DFT results

Calculations on monoclinic KCm2F8 (#12) with DFT (r2SCAN) yield a local magnetic moment on Cm of 6.03 μB.